DFT results

We ran Meep, on r²SCAN on trigonal Ni3AlO6 [P-3m1] and found that its wire-grid polarisation extinction ratio for 365 nm light is 12.6 dB and its transmission of the wire grid at 365 nm is 69 %. We ran Meep, on r²SCAN on trigonal Li3Nb6O11 [P-3m1] and found that its wire-grid polarisation extinction ratio for 365 nm light is 10.0 dB and its transmission of the wire grid at 365 nm is 75 %.